DFT results

Crystal; Space group; Case; Theory; Remark; Result
Zn2SnO4; Cmmm; P substituting for O (3-fold site), 1 in 16; HSE06; doubtful: it includes the strain energy of another functional's geometry; substitution energy E_sub 4.8 eV
Co₂NiCu₅; Pmm2, no. 25; neutral Co antisite on the Cu site (Co_Cu) (site 4 of 5), 32-atom supercell; PBEsol; -; "electronic DOS in a window of about ±0.4 eV centered on the Fermi energy 0.832 states/eV per atom; spin polarisation of the electronic states near the Fermi level -50.63 %; net spin magnetization integrated over the cell 15.3 μ_B; largest local magnetic moment (spin contribution) 1.619 μ_B"
La₂NiPtO₆; C2/m, no. 12; -; PBEsol+DMFT; not the ground state; "largest paramagnetic-state d-shell local moment at long times 1.807 μ_B; largest instantaneous d-shell moment m_inst 1.867 μ_B"
La₆CoRhC₈; P1̄, no. 2; -; MS-PBEl; -; electronic DOS in a window of about ±0.4 eV centered on the Fermi energy 0.332 states/eV per atom
Y₆Sb₅Se; C2/m, no. 12; neutral Y vacancy (V_Y) (site 2 of 2), 36-atom supercell; HSE06; -; electronic DOS in a window of about ±0.4 eV centered on the Fermi energy 0.137 states/eV per atom
PdZn₈; I4/mmm, no. 139; -; r²SCAN+D3(BJ)-ATM; -; electronic DOS in a window of about ±0.4 eV centered on the Fermi energy 0.239 states/eV per atom
YFeB; P4/nmm; (100) surface, 3.5 Å film; mBEEF; -; "electronic DOS in a window of about ±0.2 eV centered on the Fermi energy 0.911 states/eV per atom; spin polarisation of the electronic states near the Fermi level -18.07 %; largest local magnetic moment (spin contribution) 1.186 μ_B"
beta-Mn-type Mo₃Al₂C; -; -; rev-vdW-DF2; doubtful: it includes the strain energy of another functional's geometry; formation enthalpy -0.2 eV/atom
LiBaBO₃; P2₁/c, #14; Zn at the B position, 12.5% Zn; r²SCAN; -; "theoretical largest energy gap near the Fermi level 4.580 eV; theoretical E_gap (HOMO-LUMO) 0.355 eV"
HfV2WO10; P4; Ti substituting for V, 1 in 4; mTASK; -; "net spin magnetization integrated over the cell 1 μ_B; largest local magnetic moment (spin contribution) 0.308 μ_B"
Sc₄CSn₂; I4/mmm, no. 139; -; r²SCAN+SOC; -; theoretical E_gap (HOMO-LUMO) 0.000 eV
Ga6AlN7; Cm; neutral Ga vacancy (site 3 of 6), 28-atom cell, from the pure elements; PET-OMat-S (machine-learned potential); -; defect formation enthalpy ΔH_f 7.1 eV
skutterudite CeFe₄As₁₂; -; neutral interstitial N atom (Nᵢ), 34-atom supercell, elemental reference states; optB86b-vdW; doubtful: it includes the strain energy of another functional's geometry; defect formation enthalpy ΔH_f 2.4 eV
PtNi₃Cu₂Al₄; P3m1, no. 156; -; HISS; -; electronic DOS in a window of about ±0.2 eV centered on the Fermi energy 0.364 states/eV per atom
HfZrRuSi₂; C2/m, no. 12; -; HSE06; doubtful: it includes the strain energy of another functional's geometry; formation enthalpy -1.1 eV/atom
A15 Mo₃Ge; -; Sn-for-Mo substitution (Sn_Mo), 1 of 24 replaced; r²SCAN; -; substitution energy E_sub 3.0 eV
Ag₁₂CuIn₃; P4/mmm, no. 123; neutral interstitial In (Inᵢ), 32-atom supercell, elemental reference states; r²SCAN+rVV10; doubtful: it includes the strain energy of another functional's geometry; defect formation enthalpy ΔH_f 2.6 eV
Be₂Hg₂STe₃; Pmm2, no. 25; Ga-for-Be substitution (Ga_Be) (next to 4 Te), 1 of 8 replaced; PBEsol; -; theoretical E_gap (HOMO-LUMO) 0.000 eV
TaFe; Pm-3m; neutral Fe-on-Ta antisite, 32-atom cell, Ta-rich; r²SCAN; -; defect formation enthalpy ΔH_f 0.5 eV
Ru5Rh3Co4; P3m1; Cu substituting for Co (next to 6 Co, 3 Rh and 3 Ru), 6.25% Cu; r²SCAN; -; "electronic DOS in a window of about ±0.4 eV centered on the Fermi energy 0.980 states/eV per atom; spin polarisation of the electronic states near the Fermi level -15.34 %; net spin magnetization integrated over the cell 30.14 μ_B; largest local magnetic moment (spin contribution) 2.054 μ_B"
Pd3Zn2O8; C2/m; -; HSE06; -; formation enthalpy -0.7 eV/atom
SbSI; C2/m; Te substituting for I, 1 in 12; rVV10; doubtful: the moment doesn't fit the electron count, so bands are partly filled on this k-mesh; "net spin magnetization integrated over the cell 0.512 μ_B; largest local magnetic moment (spin contribution) 0.231 μ_B"
ZrTiTe₄; P2/m, no. 10; Bi-for-Zr substitution (Bi_Zr), 1 of 4 replaced; rVV10; -; substitution energy E_sub 2.5 eV
La2Pd3AlSi4; P-4m2; neutral La-on-Pd antisite (5-fold site), 30-atom cell; HSE06; -; electronic DOS in a window of about ±0.4 eV centered on the Fermi energy 0.322 states/eV per atom